Calculated properties

Compound  Space group  System  Method  Calculated band gap [eV]
Rh6Al2B  Fm-3m  (111) surface, 4.5 Å film  optB88-vdW  0.0